Simulation summary

With HSE06-D3(BJ)//r2SCAN+rVV10 with a ωB97M-V cluster correction, we obtain for the reaction CH3* + H* → CH2* + H2(g) (elimination from an adsorbed fragment; the group's H leaves with the other site's H, and its C atom bonds to that site) at two neighbouring top atoms (Si-CH3 and Si-H) on 4H-SiC(0001) (rest of the surface covered with H) (cell area 0.98 nm²) (remark: not checked against measurements) an energy barrier of 4.03 eV and an activation barrier for the reverse reaction, starting from the adsorbed products of 1.32 eV.
Calculations on Ga at a substitutional site in Rh (rhodium) with GGA-PBEsol (remark: this method missed its lab check) yield a principal value of the isotropic elastic dipole tensor, P (positive = expansive) of 0.6 eV.
With r²SCAN, we obtain for an O atom (bonded to 3 In; to 3 In and 1 Ga without the defect; 2.59 Å from the defect) at interstitial H (charge -1; as a hydroxyl; nearest metals Ga at 2.4 Å, Ga at 2.5 Å, In at 2.7 Å, In at 2.7 Å and Ga at 2.7 Å) in amorphous In-Ga oxide (In:Ga = 1:1) (remark: not checked against measurements; a learned potential made the glass; metals trap two of the electrons, and in HSE06 such forms are almost never as stable as charge +1; includes a lasting rearrangement of the glass; without the cell's charged background, about 0.2 eV higher per unit of positive charge; with the core hole its sign may differ) an initial-state ΔBE(O 1s) vs. the O mean in the defect-free film of -0.32 eV and a ΔEB(O 1s, initial state) with respect to the same site in the defect-free cell of -0.37 eV.
Calculations on the gas-phase reaction Hf(vinyl)(OMe)3 → Hf(OMe)3 + vinyl with r2SCAN-D4//PBE0-D3(BJ) (remark: not checked against measurements) yield a bond dissociation enthalpy at 298 K of 330.1 kJ/mol.
Calculations on the reaction AsH2C(CH3)3(g) → AsHC(CH3)3* + H* (dissociative adsorption) at the two atoms of one dimer (bare Si and bare Si) on adsorbate-free Si(001)-(2×1) (2.36 nm² supercell) with RPBE//r2SCAN+rVV10 (remark: not checked against measurements) yield an adsorption energy before reaction (negative if bound) of -0.63 eV and an E_rxn (product vs. separated reactants) of -1.49 eV.
With r2SCAN-D4/SMD//B3LYP-D4, we obtain for Mo–O bond cleavage in MoO₂(OH)-OMoO₂OH (a cluster model of MoO₃) by H₃PO₄ in aqueous solution (1 M etchant, 3 more waters treated explicitly, bond from the metal to the incoming group forms first) (remark: this method missed its lab check; the metal has fewer neighbors than in many solids, so may react far more easily than its film; the metal may hold too few waters; ωB97M-V's barriers on metals are below measured ones; forms with a further bridge, which can be much lower, were left out) a Gibbs energy of activation at 25 °C taken as the largest increase from the reactants or any preceding minimum of 26.2 kJ/mol and a log10 k (Eyring, per bond, k in s⁻¹, 25 °C, 1 M etchant) of 8.2.
With rev-vdW-DF2, we obtain for SiHMe3 adsorbed on bare TiN(111), ending in Ti (molecular adsorption, coverage 1.08 nm⁻²) (remark: at best metastable, as a reacted form is lower in r2SCAN+rVV10) a shortest adsorbate–surface H–Ti distance of 2.05 Å.
Calculations on CH₃C(C)CH(ads) on W(110) with r2SCAN+rVV10//rev-vdW-DF2 (remark: the same calculation in rev-vdW-DF2 missed its lab check) yield an energy of formation from CH₄(g) and H₂(g) of 2.39 eV.
With r2SCAN on r2SCAN+rVV10 geometries, we obtain for an O atom (in a molecule with no bond to the surface; bonded to H and C; donating an H bond to O) of intact adsorbed CF3COOH on amorphous Al2O3 with 7.2 OH per nm² (coverage 0.90 per nm²) (remark: one small patch, and a learned potential made the glass; the surface is metastable, as it has a lower form; at best metastable, as a reacted form is lower) a ground-state partial charge on O from Bader analysis of -1.22 e, a final-state Bader charge of O, including the core-hole charge of -0.69 e and a change in adsorbate Bader electron population from the ground state to the core-hole state (overestimates electron transfer) of 0.15.
Calculations on the reaction CHCHC(CC)CHCHCC* + O* → CCHC(CC)CHCHCC* + OH* on Ru(0001) with harmonic transition-state theory on rev-vdW-DF2 (remark: this method missed its lab check on barriers) yield a log10(kf/s⁻¹) at 200 °C, per site at unit coverages of -0.5, a log10(kf/s⁻¹) at 300 °C, per site at unit coverages of 2.0, a log10(kf/s⁻¹) at 400 °C, per site at unit coverages of 3.7 and a log10(k_rev/s⁻¹) at 300 °C, per site at unit coverages of 5.4.
With transition-state theory on r2SCAN+rVV10, we obtain for MoCl5 adsorbed on a full inhibitor layer of aniline (bound by aniline → C6H6N* + ½ H2; 4.3 per nm²), less one molecule per cell, on bare NiAl(110) slab (supercell area 0.92 nm², p_gas = 10 Pa) (remark: not checked against measurements; the inhibitors move aside, over an unknown barrier; with estimated vibrations) a log10 of the equilibrium fractional coverage of the molecular (non-dissociated) precursor state at 400 °C, ignoring its reactions of 0.0.
With ωB97X-D3(BJ), we obtain for gaseous MoCpH(CO)⁻ (doublet, anion of: carbonyl(cyclopentadienyl)hydridomolybdenum) (remark: a ground state's spin is unsure) a length of the shortest bond between central Mo and ligand C of 1.892 Å, a largest Mo–C separation between centre and ligand of 2.404 Å, a distance between the central Mo atom and a coordinating H atom of 1.834 Å, a C–Mo–Ct angle (Ct = cyclopentadienyl centroid) of 120 degrees, a C–Mo–H angle of 105 degrees and a Cp(centroid)–Mo–H angle of 134 degrees.
With RPBE, we obtain for a silicon dangling bond with three oxygen neighbors close to the interface of nitrided SiO₂ with Si(001) (5.8 Å into the amorphous SiO2 from interface 1, total charge 0, reaction: Si• + H2 → Si-H + H) (remark: one path at one site in one model; the same calculation in HSE06 missed its lab check) a forward activation energy of 0.43 eV, a back-reaction barrier, Eb,rev of 0.13 eV and a reaction energy of 0.29 eV.
Calculations on the tetragonal (P42/nmc) phase of ZrO₂ doped with Gd on 12.5% of cation sites, with 3.12% of the O sites vacant for charge compensation (-2% biaxial strain relative to the polar phase's (001) plane, lowest-energy orientation for this phase, one Zr₂₈Gd₄O₆₂ SQS cell) with r2SCAN+rVV10 yield a cell volume per cation of 33.76 Å³ and a mean of the two in-plane normal stresses (positive in tension) of -3.7 GPa.
Calculations on an isolated pair of neutral Pd and Ba atoms (lowest electronic state found, spin-unrestricted) with scalar-relativistic r2SCAN yield a net number of unpaired spins at a separation of 1.5 Å of 0.00, a net number of unpaired spins at a separation of 1.6 Å of 0.00, a net number of unpaired spins at a separation of 1.8 Å of 0.00, a net number of unpaired spins at a separation of 2 Å of 0.00 and a net number of unpaired spins at a separation of 2.2 Å of 0.00.
With GGA-PBEsol, we obtain for a 180° domain wall on the (010) plane of Pca2_1 ZrO₂ (with the tetragonal pattern reversed and the polar layers in register, which is locally Pbca, strained across the polar axis by +3% along a and 0% along b) (remark: not checked against measurements) an EDW of 18.1 mJ/m², a wall-migration barrier for the entire wall advancing one step, each O staying in its own cation tetrahedron of 589.6 mJ/m² and a polarisation change across the wall, with oxygen remaining in its cation tetrahedron of 95.3 μC/cm².
With RPBE on rescaled r2SCAN geometries, we obtain for an isolated [010] nanowire with a diameter of 1.06 nm, made of orthorhombic RhSi (rhodium silicide) in Pnma, orthorhombic (20 atoms per unit cell, composition Rh₁₀Si₁₀) (remark: not checked against measurements; partly reconstructed from the ideal cut) an E − E_bulk per atom at 0 K of 0.631 eV atom⁻¹ and an excess energy normalized by the nominal surface area at 0 K of 1.92 J/m2.
Calculations on MoBr₄(ads) on Mo(321) with detailed balance with unit sticking on RPBE//rev-vdW-DF2 (remark: the same calculation in rev-vdW-DF2 missed its lab check on binding energies) yield a log10(k_des/s⁻¹) at 200 °C of -27.5, a log10(k_des/s⁻¹) at 300 °C of -19.6 and a log10(k_des/s⁻¹) at 400 °C of -14.1.
Calculations on the tetragonal (P42/nmc) phase of HfO₂ doped with Ba on 3.12% of cation sites, with 1.56% of the O sites vacant for charge compensation (+2% biaxial strain relative to the polar phase's (001) plane, lowest-energy orientation for this phase, one Hf₃₁BaO₆₃ SQS cell) with DFT-LDA (remark: not checked against measurements; the tetragonal cell is distorted, and is tetragonal only on average) yield a calculated bandgap energy (counting any defect levels) of 4.01 eV.
With r2SCAN+rVV10, we obtain for the band of the skeletal bend at Hf bonded to three Cl and two O (mixed with the antisymmetric Hf-O stretch of O bonded to three Hf; skeletal bend at Hf bonded to Cl and six O; the higher in wavenumber of 2 such; one mode per cell) at the reacting site after the step HfCl4 → HfCl3* + Cl* on clean monoclinic HfO₂(1̄11) surface (1.3 nm² surface cell) (remark: not checked against measurements; the product may have lower forms; less sure, as it couples to atoms that were held) an infrared intensity per cell for polarization perpendicular to the surface of 32 km/mol.
With LAK on r2SCAN geometries, we obtain for an In atom (bonded to 5 O at 2.05 to 2.37 Å) in low-density a-InGaZnO₄ model with ρ = 4.75 g·cm⁻³ (pristine, quenched model 2) (remark: such values missed their lab check, which had only other elements; a learned potential made the glass) a C_Q(¹¹⁵In) of 134 MHz.
Calculations on an O vacancy in amorphous In-Ga oxide (In:Ga = 2:1) (180-atom sample no. 5, Fermi level at the conduction band minimum, against ½O2) with HISS (remark: a learned potential made the glass; not checked against measurements; corrected for the glass's own relaxation) yield a minimum formation energy among the sites for charge +2 of 2.10 eV.
With r2SCAN+rVV10 on rev-vdW-DF2 geometries, we obtain for one Mn atom on a free-standing trigonal-prismatic (1H) NbS₂ monolayer lacking one S atom in the upper face and the S atom directly beneath it (remark: this method missed its lab check; noisy, as this method makes the sheet falsely magnetic) an E_ads at the most favorable site, referenced to the isolated atom, positive for binding of 3.69 eV, an energy of the transition state for crossing the sheet, with the free atom as zero of -1.03 eV, a most favorable site energy, adatom on the perfect sheet as reference of 0.03 eV and an energy at the top of the pass-through path measured from the adatom state on the pristine monolayer of 2.68 eV.
With PBEsol at r2SCAN's lattice, we obtain for C on O's site next to C on O's site in α-quartz SiO2 in P3221 (charge -1, C1 symmetry) a carbon–carbon bond distance in the defect centre of 1.486 Å.